DFT results

Task: estimate the LAK on r²SCAN geometries result for a Zn atom (neighbours O at 1.81, 1.83 and 2.15 Å; nearest metal Ga at 3.22 Å; 4.5 Å from the defect) at an O vacancy (charge +1; the missing O was bonded to 3 In and 1 Ga; nearest metals In at 2.3 Å, Ga at 2.3 Å, In at 2.4 Å, In at 2.5 Å and In at 3.6 Å) in InGaZnO4 (amorphous, low density, 4.75 g/cm³) (remark: a learned potential made the glass; this form is never the stable one in HSE06).
Answer: s-orbital spin population in the atom's PAW sphere -0.002 electrons, p-orbital spin population in the atom's PAW sphere -0.002 electrons and d spin density integrated over the atom's PAW sphere 0.003 electrons

Q: What does r²SCAN+rVV10 on rescaled r²SCAN geometries give for Cl at a vacancy trap on the Al sublattice of AlCo [Pm-3m] (Cl neighboring 8 Co and 1 Al, vacancy creation included, reference states: Cl2(g) for added Cl, elemental aluminum for removed Al) (remark: not checked against measurements; run without spin, though r2SCAN would give the crystal moments)?
A: The energy of solution ΔE_sol (ZPE not included) is 5.28 eV and the ZPE-corrected solution energy (ZPE from r2SCAN) is 5.30 eV.

Task: estimate the r²SCAN+rVV10 result for the reaction NH3(g) + CH3* → NH2* + CH4(g) (exchange with a surface group; the molecule's H atom bonds to the surface group's C atom, and the rest of the molecule stays on the surface) at a surface Ga atom on otherwise clean Al0.25Ga0.75N(10-10) surface (neighbouring N atom carrying H, lateral cell area 1.29 nm²) (remark: not checked against measurements; a higher saddle may lie on the way; one random arrangement of the alloy; the barrier may be largely the molecule's release from another site; the saddle covers only a later part of the step).
Answer: activation barrier from the adsorbed state 1.49 eV, ETS − E(separated reactants) -0.21 eV and activation energy of the reverse reaction starting from the adsorbed products 0.54 eV

Task: estimate the rev-vdW-DF2 result for the clean (111) surface of nickel with adsorbed chlorotrimethylsilane (adsorbed without dissociation, 1.20/nm²).
Answer: shortest Cl_ads–Ni_surf bond distance 2.44 Å